{"formula": "Cs2AgPbF6", "sg": "Fm-3m", "xc": "PBEsol", "remark": "without LO-TO splitting", "highest zone-center phonon [cm⁻¹]": 325}
{"formula": "MgCdHg2Se4", "sg": "I-42m", "case": "+0.8% uniaxial strain along [100]", "xc": "PBEsol", "remark": "without LO-TO splitting", "highest zone-center phonon [cm⁻¹]": 270}
{"formula": "PdSn2", "sg": "I4/mcm", "xc": "PET-OMAD-S (machine-learned potential)", "remark": "without LO-TO splitting", "highest zone-center phonon [cm⁻¹]": 174}
{"formula": "K4GaBr5", "sg": "I4", "case": "+2% biaxial strain parallel to (001)", "xc": "r2SCAN", "remark": "without LO-TO splitting", "highest zone-center phonon [cm⁻¹]": 130}